Simulation summary

compound; system; theory; remark; log10 of the reactive uptake coefficient at 300 °C, excluding site blocking by the layer
elementary step O3* ⟶ O2* + O* on a Ru(10-15) surface precovered with trimethylenemethane, C(CH2)3, at 2.2 nm⁻²; 1.35 nm² cell, tmm: trimethylenemethane; harmonic transition-state theory on RPBE//rev-vdW-DF2; "the layer has a lower arrangement that the search missed; the layer rearranges into a higher form than its reference, and a lower one may exist; the search may have missed a lower arrangement of the layer; the barrier may be far too high, as the top wasn't joined to the reactant; any barrier to entering the layer is left out; no saddle, as the path falls straight to the products; further bonds break past the saddle"; 0.0